rVV10 gives CH<sub>4</sub>As<sub>2</sub>Te (P2<sub>1</sub>/c) a mean radius of the first coordination shell around the arsenic site of 1.892 Å.